First-principles data

[PBE] ReMoO6 [P4mm]: formation energy = -1.79 eV per atom
[PBE] LaScAl2O6 [P-3m1]: bulk modulus = 164 GPa
[PBE] In3Al3As2Sb4 [Cm, no. 8]: volume = 30.9 Å³ per atom
[GFN1-xTB (tight binding)] CV2 [P-3m1], +1.5% biaxial strain in the (0001) plane (remark: without LO-TO splitting): highest zone-center phonon frequency = 402 cm⁻¹
[rigid-ion Morse (force field)] Ruddlesden-Popper distrontium stannate [I4/mmm, no. 139]: lowest optical phonon at the zone centre (negative if imaginary) = 88.52 cm⁻¹
[vdW-DF-cx] CsLiTa2O6 [Fm-3m, no. 225] (remark: doubtful: it includes the strain energy of another functional's geometry): formation energy = -2.61 eV per atom
[PBEsol] TaHf2NbSi4 [Pmmm, no. 47]: density of states within about 0.2 eV of the Fermi level = 0.471 states/eV per atom
[r²SCAN+D3(BJ)-ATM] ThBi [Pm-3m, no. 221]: formation energy = -0.66 eV per atom